First-principles data

## monoclinic Pb3GeSi14C2 (Pm, monoclinic)
DFT-HSE06 results
remark: doubtful: it includes the strain energy of another functional's geometry
mixing energy relative to Ge2Si7C and Pb2Si7C in the R3m structure: 28.78 meV atom⁻¹

## HfPd4In3 (I4/mmm), neutral In-on-Pd antisite, 32-atom cell, from the pure elements
DFT-HSE06 results
remark: doubtful: it includes the strain energy of another functional's geometry
E_f: 2.6 eV

## cubic Cs2KIrH6 (Fm-3m, cubic)
DFT-PBEsol results
remark: without LO-TO splitting
highest-frequency Γ mode without LO–TO splitting: 1994 cm-1

## tetragonal RhPtAg (P4/nmm, tetragonal), Cu-on-Ag substitution (CuAg), 12.5% Cu doping
vdW-DF3-opt1 results
near-Fermi-level density of states (DOS, window half-width ≈ 0.4 eV): 0.960 states/eV per atom

## CsCl-type TiRu, Na-on-Ti substitution (NaTi), 1 of 16 replaced
DFT-PBEsol results
near-Fermi-level density of states (DOS, window half-width ≈ 0.4 eV): 0.325 states/eV per atom

## orthorhombic Sc3Mn2PdGe3 (010) surface (Amm2, orthorhombic), 16.9 Å slab
DFT-HSE06 results
remark: not the ground state; doubtful
workfunction: 3.5 eV

## MgZrRhIn (F-43m), (110) surface, 4.6 Å film
LDA+SOC results
γ_surf: 1.5 J m-2

## tetragonal Co4PtNi4 (I4/mmm, tetragonal)
EAM (force field) results
arithmetic mean of the Voigt and Reuss shear moduli: 68.02 GPa
Hill-averaged Young's modulus: 181.8 GPa
elastic tensor component C11: 301.8 GPa
elastic tensor component C12: 94.90 GPa
elastic tensor component C13: 161.5 GPa
elastic tensor component C33: 229.2 GPa

## trigonal Cd5ZnSe6 (P3m1, trigonal), neutral Se vacancy defect (VSe) (site 1 of 6), calculated in a cell of 36 atoms
DD-r2SCANH results
calculated widest gap in the density of states around EF: 1.907 eV
calculated electronic gap between occupied and empty levels: 1.907 eV

## Zr12Ni4Si11Ge (P1)
DFT-PBEsol results
near-Fermi-level density of states (DOS, window half-width ≈ 0.4 eV): 0.495 states/eV per atom

## tetragonal CaMgPt2Al (100) surface (I-4m2, tetragonal), 12.3 Å slab
DFT-r2SCAN results
near-Fermi-level density of states (DOS, window half-width ≈ 0.2 eV): 0.371 states/eV per atom

## Pd2Au4In3, (001) film, about 8 Å thick (on the ordered crystal's own axes), with Ga for the outermost In
BEEF-vdW results
workfunction: 4.9 eV

## tetragonal Nb3Si2 (P4/mbm, tetragonal), Ga-on-Nb substitution (GaNb) (4-fold site), 1 of 18 replaced
r2SCAN+SOC results
energy of substitution: 1.2 eV

## tetragonal Sr2H2BrI (P4mm, tetragonal), neutral Sr vacancy defect (VSr) (site 1 of 2), 24-atom supercell, elemental reference states
r2SCAN+rVV10 results
remark: doubtful: it includes the strain energy of another functional's geometry
E_f: 8.4 eV

## V2CdBr6 (C2/m), sheet, 1 layer
HSE06+D3 results
remark: not the ground state
magnetic moment per atom: 0.7 μB/atom

## cubic MnCr2Se4 (Fd-3m, cubic)
PBEsol+DMFT results
largest long-lived d-shell local moment in the paramagnetic state: 4.742 μ_B
largest instantaneous d-electron local moment: 4.771 μ_B

## SrThBr6, S-on-Br substitution (SBr) (next to 2 Th) in a sheet, 1 of 24 replaced
DFT-HSE06 results
valence band maximum below the vacuum level: 7.3 eV

## BaScCuSe3 (P21/m), Br substituting for Se (next to 1 Cu and 2 Sc), 1 in 12
DFT-r2SCAN results
calculated widest gap in the density of states around EF: 0.514 eV
calculated electronic gap between occupied and empty levels: 0.000 eV

## BaZrWN4 (P21/m)
DFT-r2SCAN results
remark: doubtful
hole effective mass mh* harmonically averaged over directions: 1.545 mₑ

## monoclinic ordered In2S1.5Se1.5 (Cm, monoclinic), Cl-on-Se substitution (ClSe) (site 2 of 3), 1 of 9 replaced
r2SCAN+D3(BJ) results
calculated widest gap in the density of states around EF: 1.100 eV
calculated electronic gap between occupied and empty levels: 0.000 eV

## monoclinic La6PtSe5 (C2/m, monoclinic), Hf-on-La substitution (HfLa) (site 1 of 2), 1 of 18 replaced
r2SCAN+SOC results
remark: doubtful: it includes the strain energy of another functional's geometry
energy of substitution: 2.7 eV

## tetragonal CsF2 (I4/mmm, tetragonal), K-on-Cs substitution (KCs), 12.5% K doping
DFT-PBEsol results
near-Fermi-level density of states (DOS, window half-width ≈ 0.4 eV): 0.452 states/eV per atom

## CdIn2Se4 (Fmm2), Sn substituting for In (site 2 of 2), 1 in 8
DFT-r2SCAN results
lattice parameter along the a axis: 8.304 angstrom
lattice parameter b: 8.298 angstrom
c: 24.01 angstrom
avg. dopant–NN distance (4 neighbors): 2.697 angstrom
relative change in mean atomic volume: 1.060 %

## tetragonal Ni3Sn (I4/mmm, tetragonal), Bi-on-Sn substitution (BiSn), 1 of 8 replaced
DFT-HSE06 results
near-Fermi-level density of states (DOS, window half-width ≈ 0.4 eV): 0.427 states/eV per atom

## Y3Zn2Ga4 (C2/m), Ta substituting for Y (site 2 of 2), 1 in 9
DFT-r2SCAN results
near-Fermi-level density of states (DOS, window half-width ≈ 0.4 eV): 0.421 states/eV per atom

## monoclinic MgSe2 (001) surface (C2/m, monoclinic), 9.7 Å slab
HISS+SOC results
remark: doubtful: it includes the strain energy of another functional's geometry
γ_surf: 0.6 J m-2

## tetragonal Ag2Cu5 (001) surface (I4/mmm, tetragonal), 11.9 Å slab
DFT (LDA) results
near-Fermi-level density of states (DOS, window half-width ≈ 0.2 eV): 0.304 states/eV per atom

## B2 ScZn (Pm-3m), (110) surface, 14.0 Å film
SevenNet-l3i5 (machine-learned potential) results
γ_surf: 0.8 J m-2

## hexagonal Mg6YAg4 (P-6m2, hexagonal), Li-on-Mg substitution (LiMg) (13-fold site), 1 of 18 replaced
DFT-r2SCAN results
near-Fermi-level density of states (DOS, window half-width ≈ 0.4 eV): 0.400 states/eV per atom

## NbRuCo, (11-20) film, about 8 Å thick
DFT-PBEsol results
calculated electronic band gap: 0.0 eV

## orthorhombic YZr5Zn6 (Immm, orthorhombic), neutral Zn vacancy defect (VZn) (next to 1 Y, 6 Zn and 7 Zr), 24-atom supercell, elemental reference states
SevenNet-0 (machine-learned potential) results
E_f: 1.5 eV

## trigonal Nb4W2Mo3 (11-20) surface (P-3m1, trigonal), 9.0 Å slab
HISS results
near-Fermi-level density of states (DOS, window half-width ≈ 0.2 eV): 0.576 states/eV per atom